{"compound": "cubic perovskite BaSiO3", "method": "HSE06", "net spin moment [Bohr magnetons per atom]": 0.00}
{"compound": "ordered Hf0.5Ti0.5O2", "space_group": "P21212", "method": "r²SCAN+rVV10", "net spin moment [Bohr magnetons per atom]": 0.00}
{"compound": "ScHf4TaGe4", "space_group": "P4/m", "method": "PBEsol", "net spin moment [Bohr magnetons per atom]": 0.00}
{"compound": "AlVO3", "space_group": "R3c", "method": "r²SCAN+U", "net spin moment [Bohr magnetons per atom]": 0.40}
{"compound": "YIrGa", "space_group": "Pnma", "method": "r²SCAN", "net spin moment [Bohr magnetons per atom]": 0.00}
{"compound": "NaPtCu", "space_group": "Imma", "method": "r²SCAN", "net spin moment [Bohr magnetons per atom]": 0.00}
{"compound": "CaSnSiO5", "space_group": "C2/c", "method": "r²SCAN", "net spin moment [Bohr magnetons per atom]": 0.00}
{"compound": "MnNi2", "space_group": "Immm", "method": "r²SCAN", "net spin moment [Bohr magnetons per atom]": 0.00}
{"compound": "Ag2NiMnO4", "space_group": "P2/c", "method": "r²SCAN+U", "net spin moment [Bohr magnetons per atom]": 0.00}
{"compound": "Ni6MnO8", "space_group": "Cmmm", "method": "r²SCAN+U", "net spin moment [Bohr magnetons per atom]": 0.20}
{"compound": "Sc3CuAl3Ge2", "space_group": "P-62m", "method": "r²SCAN+rVV10", "net spin moment [Bohr magnetons per atom]": 0.00}
{"compound": "Cd8Zn23PtTe32", "space_group": "P-42m", "method": "r²SCAN+rVV10", "net spin moment [Bohr magnetons per atom]": 0.00}
{"compound": "Li2MgCdAs2", "space_group": "P-4m2", "method": "HSE06", "net spin moment [Bohr magnetons per atom]": 0.00}
{"compound": "La2I2Br", "space_group": "R-3m", "method": "r²SCAN+rVV10", "net spin moment [Bohr magnetons per atom]": 0.00}
{"compound": "SrNb2O6", "space_group": "C2/c", "method": "HSE06", "net spin moment [Bohr magnetons per atom]": 0.00}
{"compound": "Ni2ZnSi", "space_group": "Fm-3m", "method": "r²SCAN", "net spin moment [Bohr magnetons per atom]": 0.00}